Relaxed structures from a DFT study of Al(C2H5)3I adsorbed on Al/Cu-terminated η2-CuAl(001) (axes b < c < a)

They can include metastable forms and reference structures, such as a clean host or a free molecule. Learned potentials proposed many of the starting structures, and made any amorphous part.

A slab (Al61C6Cu55H15I), relaxed in rev-vdW-DF2 with the first 80 atoms held:
138
Lattice="11.861 0 0 -5.7262 10.3872 0 0 0 32.5" pbc="T T F"
Al 3.222 1.439 6
Cu 5.719 1.651 6.026
Al -0.295 3.516 6
Cu 2.202 3.728 6.026
Al 8.048 5.594 6
Cu -1.315 5.806 6.026
Al 4.531 7.671 6
Cu 7.028 7.883 6.026
Al 1.013 9.749 6
Cu 3.511 9.961 6.026
Al 8.217 1.863 6.053
Al 4.699 3.94 6.053
Al 1.182 6.018 6.053
Al -2.335 8.095 6.053
Al 6.008 10.173 6.053
Cu 1.074 1.818 7.314
Cu 9.417 3.895 7.314
Cu 5.9 5.973 7.314
Cu 2.382 8.05 7.314
Cu -1.135 10.128 7.314
Cu 10.333 1.429 7.399
Cu 6.815 3.507 7.399
Cu 3.298 5.584 7.399
Cu -0.219 7.662 7.399
Cu -3.737 9.739 7.399
Al 5.745 1.694 8.638
Al 2.228 3.772 8.638
Al -1.29 5.849 8.638
Al 7.054 7.926 8.638
Al 3.536 10.004 8.638
Al 2.954 0.985 8.86
Al -0.563 3.063 8.86
Al 7.78 5.14 8.86
Al 4.263 7.217 8.86
Al 0.745 9.295 8.86
Al 0.163 0.276 9.083
Al 8.507 2.353 9.083
Al 4.989 4.431 9.083
Al 1.472 6.508 9.083
Al -2.046 8.586 9.083
Cu 7.436 0.541 10.321
Cu 3.919 2.618 10.321
Cu 0.401 4.696 10.321
Cu -3.116 6.773 10.321
Cu 5.227 8.851 10.321
Cu 4.834 0.152 10.406
Cu 1.317 2.229 10.406
Cu -2.201 4.307 10.406
Cu 6.143 6.384 10.406
Cu 2.625 8.462 10.406
Al 9.552 0.107 11.668
Cu 0.189 0.319 11.694
Al 2.686 0.531 11.72
Al 6.035 2.185 11.668
Cu 8.532 2.397 11.694
Al -0.832 2.608 11.72
Al 2.517 4.262 11.668
Cu 5.015 4.474 11.694
Al 7.512 4.686 11.72
Al -1 6.34 11.668
Cu 1.497 6.551 11.694
Al 3.995 6.763 11.72
Al -4.518 8.417 11.668
Cu -2.02 8.629 11.694
Al 0.477 8.841 11.72
Cu 7.404 0.486 12.982
Cu 3.886 2.564 12.982
Cu 0.369 4.641 12.982
Cu -3.148 6.718 12.982
Cu 5.195 8.796 12.982
Cu 4.802 0.097 13.067
Cu 1.284 2.175 13.067
Cu -2.233 4.252 13.067
Cu 6.111 6.33 13.067
Cu 2.593 8.407 13.067
Al 0.214 0.362 14.305
Al 8.557 2.44 14.305
Al 5.04 4.517 14.305
Al 1.523 6.595 14.305
Al -1.995 8.672 14.305
Al 5.785 1.762 14.538
Al 2.263 3.843 14.536
Al 7.091 7.988 14.545
Al 3.58 10.072 14.539
Al -1.267 5.892 14.571
Al -0.513 3.098 14.745
Al 7.794 5.172 14.706
Al 4.276 7.276 14.747
Al 0.778 9.351 14.749
Al 2.986 1.037 14.76
Cu -0.294 7.536 16.042
Cu 10.254 1.304 16.071
Cu 6.74 3.374 16.065
Cu 3.216 5.455 16.071
Cu -3.817 9.605 16.079
Cu 7.709 0.997 16.191
Cu 4.181 3.073 16.19
Cu 0.64 5.159 16.193
Cu -2.849 7.214 16.165
Cu 5.504 9.296 16.196
Al 0.587 1.012 17.127
Al 8.957 3.12 17.119
Al 5.435 5.185 17.103
Al 1.897 7.237 17.122
Al -1.608 9.312 17.111
Cu -0.472 3.25 17.248
Cu 7.885 5.314 17.188
Cu 4.362 7.387 17.247
Cu 3.051 1.155 17.266
Al 5.527 1.325 17.318
Al 1.994 3.41 17.316
Cu 0.85 9.466 17.252
Al 3.324 9.63 17.323
Al 6.858 7.596 17.415
Al -1.483 5.569 17.528
H -3.776 7.916 19.063
H 7.369 4.847 19.512
H 6.39 7.466 19.637
H -5.347 10.018 19.589
C 7.337 7.989 19.89
I -1.029 6.509 20.055
C -4.756 9.431 20.322
H -3.802 9.96 20.465
H 7.804 2.628 20.639
H 9.308 3.575 20.561
C 7.503 4.815 20.618
C 8.292 3.556 20.991
H 6.468 4.745 21.013
Al 8.201 6.603 21.129
H 6.556 9.475 21.275
H 8.414 3.46 22.081
H -1.468 8.331 22.779
H -2.953 9.291 22.794
C -3.293 7.13 22.999
C -2.468 8.406 23.233
H -2.806 6.273 23.5
H 7.584 7.229 23.498
H -2.32 8.618 24.304

A slab (Al61C6Cu55H15I), relaxed in rev-vdW-DF2 with the first 80 atoms held:
138
Lattice="11.861 0 0 -5.7262 10.3872 0 0 0 32.5" pbc="T T F"
Al 3.222 1.439 6
Cu 5.719 1.651 6.026
Al -0.295 3.516 6
Cu 2.202 3.728 6.026
Al 8.048 5.594 6
Cu -1.315 5.806 6.026
Al 4.531 7.671 6
Cu 7.028 7.883 6.026
Al 1.013 9.749 6
Cu 3.511 9.961 6.026
Al 8.217 1.863 6.053
Al 4.699 3.94 6.053
Al 1.182 6.018 6.053
Al -2.335 8.095 6.053
Al 6.008 10.173 6.053
Cu 1.074 1.818 7.314
Cu 9.417 3.895 7.314
Cu 5.9 5.973 7.314
Cu 2.382 8.05 7.314
Cu -1.135 10.128 7.314
Cu 10.333 1.429 7.399
Cu 6.815 3.507 7.399
Cu 3.298 5.584 7.399
Cu -0.219 7.662 7.399
Cu -3.737 9.739 7.399
Al 5.745 1.694 8.638
Al 2.228 3.772 8.638
Al -1.29 5.849 8.638
Al 7.054 7.926 8.638
Al 3.536 10.004 8.638
Al 2.954 0.985 8.86
Al -0.563 3.063 8.86
Al 7.78 5.14 8.86
Al 4.263 7.217 8.86
Al 0.745 9.295 8.86
Al 0.163 0.276 9.083
Al 8.507 2.353 9.083
Al 4.989 4.431 9.083
Al 1.472 6.508 9.083
Al -2.046 8.586 9.083
Cu 7.436 0.541 10.321
Cu 3.919 2.618 10.321
Cu 0.401 4.696 10.321
Cu -3.116 6.773 10.321
Cu 5.227 8.851 10.321
Cu 4.834 0.152 10.406
Cu 1.317 2.229 10.406
Cu -2.201 4.307 10.406
Cu 6.143 6.384 10.406
Cu 2.625 8.462 10.406
Al 9.552 0.107 11.668
Cu 0.189 0.319 11.694
Al 2.686 0.531 11.72
Al 6.035 2.185 11.668
Cu 8.532 2.397 11.694
Al -0.832 2.608 11.72
Al 2.517 4.262 11.668
Cu 5.015 4.474 11.694
Al 7.512 4.686 11.72
Al -1 6.34 11.668
Cu 1.497 6.551 11.694
Al 3.995 6.763 11.72
Al -4.518 8.417 11.668
Cu -2.02 8.629 11.694
Al 0.477 8.841 11.72
Cu 7.404 0.486 12.982
Cu 3.886 2.564 12.982
Cu 0.369 4.641 12.982
Cu -3.148 6.718 12.982
Cu 5.195 8.796 12.982
Cu 4.802 0.097 13.067
Cu 1.284 2.175 13.067
Cu -2.233 4.252 13.067
Cu 6.111 6.33 13.067
Cu 2.593 8.407 13.067
Al 0.214 0.362 14.305
Al 8.557 2.44 14.305
Al 5.04 4.517 14.305
Al 1.523 6.595 14.305
Al -1.995 8.672 14.305
Al 5.782 1.77 14.536
Al 7.102 7.994 14.537
Al 3.575 10.071 14.538
Al 2.246 3.807 14.59
Al -1.258 5.896 14.563
Al 3.009 1.012 14.741
Al -0.559 3.092 14.695
Al 7.791 5.202 14.747
Al 4.299 7.274 14.758
Al 0.779 9.351 14.752
Cu 10.255 1.296 16.064
Cu 6.746 3.379 16.071
Cu 3.226 5.458 16.057
Cu -0.3 7.538 16.053
Cu -3.816 9.61 16.072
Cu 7.7 1.002 16.186
Cu 4.165 3.085 16.199
Cu 0.671 5.147 16.172
Cu -2.824 7.209 16.202
Cu 5.503 9.308 16.195
Al 0.622 1.066 17.108
Al 8.964 3.113 17.117
Al 5.432 5.167 17.107
Al 1.908 7.262 17.069
Al -1.617 9.322 17.119
Cu 3.05 1.167 17.235
Cu -0.463 3.246 17.162
Al 5.512 1.337 17.317
Cu 7.902 5.31 17.252
Cu 4.37 7.388 17.266
Al 6.852 7.553 17.317
Cu 0.842 9.477 17.257
Al 3.319 9.641 17.317
Al -1.439 5.522 17.489
Al 2.054 3.503 17.554
H 2.125 5.171 19.371
C 2.125 4.081 19.549
H 1.126 3.628 19.705
H 4.245 3.893 19.944
H 3.33 2.4 20.21
I -1.006 6.305 20.179
C 3.296 3.494 20.337
H 3.577 6.758 20.364
H 2.147 7.806 20.404
H 0.348 1.853 20.794
H -1.149 2.803 20.76
C 2.898 7.307 21.04
Al 1.071 4.97 21.343
C -0.388 2.372 21.432
H 3.295 3.695 21.425
H 3.499 8.103 21.511
H 10.972 1.593 22.03
C 2.24 6.381 22.072
C 0.275 3.445 22.309
H 3.011 5.91 22.707
H 1.616 6.977 22.764
H 1.048 2.984 22.95
H -0.47 3.867 23.008

A slab (Al61C6Cu55H15I), relaxed in rev-vdW-DF2 with the first 80 atoms held:
138
Lattice="11.861 0 0 -5.7262 10.3872 0 0 0 32.5" pbc="T T F"
Al 3.222 1.439 6
Cu 5.719 1.651 6.026
Al -0.295 3.516 6
Cu 2.202 3.728 6.026
Al 8.048 5.594 6
Cu -1.315 5.806 6.026
Al 4.531 7.671 6
Cu 7.028 7.883 6.026
Al 1.013 9.749 6
Cu 3.511 9.961 6.026
Al 8.217 1.863 6.053
Al 4.699 3.94 6.053
Al 1.182 6.018 6.053
Al -2.335 8.095 6.053
Al 6.008 10.173 6.053
Cu 1.074 1.818 7.314
Cu 9.417 3.895 7.314
Cu 5.9 5.973 7.314
Cu 2.382 8.05 7.314
Cu -1.135 10.128 7.314
Cu 10.333 1.429 7.399
Cu 6.815 3.507 7.399
Cu 3.298 5.584 7.399
Cu -0.219 7.662 7.399
Cu -3.737 9.739 7.399
Al 5.745 1.694 8.638
Al 2.228 3.772 8.638
Al -1.29 5.849 8.638
Al 7.054 7.926 8.638
Al 3.536 10.004 8.638
Al 2.954 0.985 8.86
Al -0.563 3.063 8.86
Al 7.78 5.14 8.86
Al 4.263 7.217 8.86
Al 0.745 9.295 8.86
Al 0.163 0.276 9.083
Al 8.507 2.353 9.083
Al 4.989 4.431 9.083
Al 1.472 6.508 9.083
Al -2.046 8.586 9.083
Cu 7.436 0.541 10.321
Cu 3.919 2.618 10.321
Cu 0.401 4.696 10.321
Cu -3.116 6.773 10.321
Cu 5.227 8.851 10.321
Cu 4.834 0.152 10.406
Cu 1.317 2.229 10.406
Cu -2.201 4.307 10.406
Cu 6.143 6.384 10.406
Cu 2.625 8.462 10.406
Al 9.552 0.107 11.668
Cu 0.189 0.319 11.694
Al 2.686 0.531 11.72
Al 6.035 2.185 11.668
Cu 8.532 2.397 11.694
Al -0.832 2.608 11.72
Al 2.517 4.262 11.668
Cu 5.015 4.474 11.694
Al 7.512 4.686 11.72
Al -1 6.34 11.668
Cu 1.497 6.551 11.694
Al 3.995 6.763 11.72
Al -4.518 8.417 11.668
Cu -2.02 8.629 11.694
Al 0.477 8.841 11.72
Cu 7.404 0.486 12.982
Cu 3.886 2.564 12.982
Cu 0.369 4.641 12.982
Cu -3.148 6.718 12.982
Cu 5.195 8.796 12.982
Cu 4.802 0.097 13.067
Cu 1.284 2.175 13.067
Cu -2.233 4.252 13.067
Cu 6.111 6.33 13.067
Cu 2.593 8.407 13.067
Al 0.214 0.362 14.305
Al 8.557 2.44 14.305
Al 5.04 4.517 14.305
Al 1.523 6.595 14.305
Al -1.995 8.672 14.305
Al -1.241 5.918 14.536
Al 7.094 7.994 14.537
Al 3.572 10.079 14.537
Al 5.77 1.744 14.563
Al 2.25 3.804 14.59
Al 2.978 1.004 14.696
Al -0.566 3.124 14.741
Al 0.795 9.334 14.747
Al 7.813 5.197 14.752
Al 4.295 7.277 14.757
Cu 10.259 1.299 16.072
Cu 6.746 3.376 16.053
Cu 3.222 5.461 16.056
Cu -0.298 7.54 16.07
Cu -3.816 9.608 16.064
Cu 7.677 1.008 16.202
Cu 4.183 3.073 16.172
Cu 0.691 5.137 16.198
Cu -2.84 7.228 16.186
Cu 5.495 9.314 16.195
Al 0.633 1.059 17.109
Al 8.944 3.085 17.119
Al 5.44 5.179 17.066
Al 1.902 7.252 17.105
Al -1.601 9.354 17.117
Cu 3.066 1.163 17.163
Cu -0.45 3.235 17.235
Cu 7.893 5.313 17.258
Al -1.49 5.473 17.317
Cu 4.36 7.394 17.265
Al 6.841 7.562 17.317
Cu 0.836 9.484 17.252
Al 3.307 9.647 17.317
Al 5.531 1.406 17.489
Al 2.077 3.491 17.554
H 3.512 4.357 19.357
C 2.554 3.84 19.546
H 2.63 2.747 19.709
H 1.394 5.627 19.938
I 6.007 2.17 20.177
H 0.5 4.119 20.191
C 1.482 4.599 20.328
H 4.239 6.403 20.319
H 5.838 5.64 20.377
H 3.006 0.373 20.789
H 1.455 1.232 20.822
C 5.04 6.074 21.003
Al 3.845 3.364 21.34
H 1.651 4.689 21.417
C 2.266 0.84 21.46
H 5.455 6.987 21.462
C 4.531 5.071 22.047
H 1.824 0.032 22.067
C 2.895 1.943 22.326
H 5.348 4.815 22.747
H 3.748 5.537 22.672
H 3.626 1.497 23.024
H 2.124 2.407 22.966

A slab (Al61C6Cu55H15I), relaxed in rev-vdW-DF2 with the first 80 atoms held:
138
Lattice="11.861 0 0 -5.7262 10.3872 0 0 0 32.5" pbc="T T F"
Al 3.222 1.439 6
Cu 5.719 1.651 6.026
Al -0.295 3.516 6
Cu 2.202 3.728 6.026
Al 8.048 5.594 6
Cu -1.315 5.806 6.026
Al 4.531 7.671 6
Cu 7.028 7.883 6.026
Al 1.013 9.749 6
Cu 3.511 9.961 6.026
Al 8.217 1.863 6.053
Al 4.699 3.94 6.053
Al 1.182 6.018 6.053
Al -2.335 8.095 6.053
Al 6.008 10.173 6.053
Cu 1.074 1.818 7.314
Cu 9.417 3.895 7.314
Cu 5.9 5.973 7.314
Cu 2.382 8.05 7.314
Cu -1.135 10.128 7.314
Cu 10.333 1.429 7.399
Cu 6.815 3.507 7.399
Cu 3.298 5.584 7.399
Cu -0.219 7.662 7.399
Cu -3.737 9.739 7.399
Al 5.745 1.694 8.638
Al 2.228 3.772 8.638
Al -1.29 5.849 8.638
Al 7.054 7.926 8.638
Al 3.536 10.004 8.638
Al 2.954 0.985 8.86
Al -0.563 3.063 8.86
Al 7.78 5.14 8.86
Al 4.263 7.217 8.86
Al 0.745 9.295 8.86
Al 0.163 0.276 9.083
Al 8.507 2.353 9.083
Al 4.989 4.431 9.083
Al 1.472 6.508 9.083
Al -2.046 8.586 9.083
Cu 7.436 0.541 10.321
Cu 3.919 2.618 10.321
Cu 0.401 4.696 10.321
Cu -3.116 6.773 10.321
Cu 5.227 8.851 10.321
Cu 4.834 0.152 10.406
Cu 1.317 2.229 10.406
Cu -2.201 4.307 10.406
Cu 6.143 6.384 10.406
Cu 2.625 8.462 10.406
Al 9.552 0.107 11.668
Cu 0.189 0.319 11.694
Al 2.686 0.531 11.72
Al 6.035 2.185 11.668
Cu 8.532 2.397 11.694
Al -0.832 2.608 11.72
Al 2.517 4.262 11.668
Cu 5.015 4.474 11.694
Al 7.512 4.686 11.72
Al -1 6.34 11.668
Cu 1.497 6.551 11.694
Al 3.995 6.763 11.72
Al -4.518 8.417 11.668
Cu -2.02 8.629 11.694
Al 0.477 8.841 11.72
Cu 7.404 0.486 12.982
Cu 3.886 2.564 12.982
Cu 0.369 4.641 12.982
Cu -3.148 6.718 12.982
Cu 5.195 8.796 12.982
Cu 4.802 0.097 13.067
Cu 1.284 2.175 13.067
Cu -2.233 4.252 13.067
Cu 6.111 6.33 13.067
Cu 2.593 8.407 13.067
Al 0.214 0.362 14.305
Al 8.557 2.44 14.305
Al 5.04 4.517 14.305
Al 1.523 6.595 14.305
Al -1.995 8.672 14.305
Al 5.784 1.758 14.529
Al 2.269 3.839 14.528
Al -1.253 5.919 14.53
Al 3.584 10.069 14.535
Al 7.076 7.97 14.591
Al -0.534 3.108 14.732
Al 7.825 5.159 14.72
Al 4.261 7.274 14.734
Al 2.982 1.034 14.756
Al 0.778 9.35 14.758
Cu 10.28 1.29 16.053
Cu 6.729 3.365 16.061
Cu 3.22 5.444 16.067
Cu -0.296 7.53 16.061
Cu -3.843 9.624 16.097
Cu 7.708 0.975 16.178
Cu 4.179 3.064 16.183
Cu 0.663 5.144 16.168
Cu -2.876 7.23 16.18
Cu 5.511 9.281 16.192
Al 8.933 3.06 17.104
Al 5.441 5.195 17.113
Al 1.905 7.234 17.115
Al -1.617 9.316 17.092
Cu -0.48 3.235 17.218
Cu 7.882 5.287 17.194
Cu 4.36 7.38 17.22
Cu 3.033 1.143 17.264
Al 5.518 1.313 17.304
Al 1.972 3.351 17.273
Al -1.523 5.481 17.295
Cu 0.849 9.456 17.266
Al 3.341 9.631 17.331
Al 0.523 0.935 17.365
Al 6.887 7.603 17.563
H -4.058 8.902 19.447
C 7.178 8.001 19.582
H 6.1 8.193 19.738
H -3.057 6.615 19.958
I -0.338 0.957 20.112
H 3.24 0.429 20.249
H 7.195 5.912 20.187
C 7.794 6.824 20.342
H -1.908 9.143 20.382
H 4.645 6.959 21.022
H 3.84 8.537 20.966
C -2.138 10.052 20.966
H 4.548 0.024 21.373
H 7.891 6.957 21.438
Al -4.97 9.248 21.419
C 4.297 7.799 21.646
C -3.18 9.777 22.059
H 3.49 7.405 22.284
C 5.442 8.413 22.467
H 2.407 0.296 22.676
H -2.805 9.005 22.755
H 5.881 7.65 23.135
H 5.04 9.192 23.141

A slab (Al61C6Cu55H15I), relaxed in rev-vdW-DF2 with the first 80 atoms held:
138
Lattice="11.861 0 0 -5.7262 10.3872 0 0 0 32.5" pbc="T T F"
Al 3.222 1.439 6
Cu 5.719 1.651 6.026
Al -0.295 3.516 6
Cu 2.202 3.728 6.026
Al 8.048 5.594 6
Cu -1.315 5.806 6.026
Al 4.531 7.671 6
Cu 7.028 7.883 6.026
Al 1.013 9.749 6
Cu 3.511 9.961 6.026
Al 8.217 1.863 6.053
Al 4.699 3.94 6.053
Al 1.182 6.018 6.053
Al -2.335 8.095 6.053
Al 6.008 10.173 6.053
Cu 1.074 1.818 7.314
Cu 9.417 3.895 7.314
Cu 5.9 5.973 7.314
Cu 2.382 8.05 7.314
Cu -1.135 10.128 7.314
Cu 10.333 1.429 7.399
Cu 6.815 3.507 7.399
Cu 3.298 5.584 7.399
Cu -0.219 7.662 7.399
Cu -3.737 9.739 7.399
Al 5.745 1.694 8.638
Al 2.228 3.772 8.638
Al -1.29 5.849 8.638
Al 7.054 7.926 8.638
Al 3.536 10.004 8.638
Al 2.954 0.985 8.86
Al -0.563 3.063 8.86
Al 7.78 5.14 8.86
Al 4.263 7.217 8.86
Al 0.745 9.295 8.86
Al 0.163 0.276 9.083
Al 8.507 2.353 9.083
Al 4.989 4.431 9.083
Al 1.472 6.508 9.083
Al -2.046 8.586 9.083
Cu 7.436 0.541 10.321
Cu 3.919 2.618 10.321
Cu 0.401 4.696 10.321
Cu -3.116 6.773 10.321
Cu 5.227 8.851 10.321
Cu 4.834 0.152 10.406
Cu 1.317 2.229 10.406
Cu -2.201 4.307 10.406
Cu 6.143 6.384 10.406
Cu 2.625 8.462 10.406
Al 9.552 0.107 11.668
Cu 0.189 0.319 11.694
Al 2.686 0.531 11.72
Al 6.035 2.185 11.668
Cu 8.532 2.397 11.694
Al -0.832 2.608 11.72
Al 2.517 4.262 11.668
Cu 5.015 4.474 11.694
Al 7.512 4.686 11.72
Al -1 6.34 11.668
Cu 1.497 6.551 11.694
Al 3.995 6.763 11.72
Al -4.518 8.417 11.668
Cu -2.02 8.629 11.694
Al 0.477 8.841 11.72
Cu 7.404 0.486 12.982
Cu 3.886 2.564 12.982
Cu 0.369 4.641 12.982
Cu -3.148 6.718 12.982
Cu 5.195 8.796 12.982
Cu 4.802 0.097 13.067
Cu 1.284 2.175 13.067
Cu -2.233 4.252 13.067
Cu 6.111 6.33 13.067
Cu 2.593 8.407 13.067
Al 0.214 0.362 14.305
Al 8.557 2.44 14.305
Al 5.04 4.517 14.305
Al 1.523 6.595 14.305
Al -1.995 8.672 14.305
Al 5.784 1.765 14.539
Al 2.263 3.834 14.545
Al 7.099 7.992 14.536
Al 3.576 10.072 14.538
Al -1.264 5.889 14.571
Al 2.999 1.025 14.746
Al -0.542 3.09 14.705
Al 7.787 5.201 14.745
Al 0.779 9.351 14.749
Al 4.293 7.27 14.76
Cu -0.293 7.536 16.041
Cu 10.254 1.3 16.065
Cu 6.745 3.378 16.072
Cu 3.22 5.449 16.079
Cu -3.811 9.605 16.072
Cu 7.704 1.001 16.191
Cu 4.176 3.075 16.197
Cu 0.659 5.142 16.164
Cu -2.825 7.206 16.193
Cu 5.499 9.3 16.19
Al 0.609 1.032 17.104
Al 8.962 3.119 17.12
Al 5.43 5.158 17.127
Al 1.897 7.243 17.11
Al -1.612 9.31 17.121
Cu 3.055 1.153 17.246
Cu -0.461 3.239 17.188
Cu 7.902 5.311 17.248
Al 5.521 1.328 17.323
Cu 4.365 7.384 17.265
Al 6.85 7.547 17.316
Cu 0.845 9.47 17.251
Al 3.318 9.634 17.318
Al 2.033 3.441 17.416
Al -1.44 5.546 17.529
H 1.708 4.661 19.056
H -0.614 2.533 19.552
H 2.154 2.963 19.633
H 4.305 4.379 19.588
C 2.139 4.045 19.883
I -0.826 6.411 20.051
C 3.5 4.562 20.329
H 9.189 3.701 20.502
H 3.47 5.647 20.511
H 9.048 1.932 20.619
C -0.738 2.681 20.65
C 9.629 2.804 20.97
H -0.331 1.751 21.096
Al 0.516 4.146 21.128
H 3.817 4.079 21.266
H 9.45 2.895 22.053
H 1.457 5.712 22.925
C 0.878 4.771 22.968
H 1.562 4.036 23.433
H -1.057 5.7 23.435
C -0.363 4.956 23.857
H -0.928 4.017 23.964
H -0.105 5.295 24.874
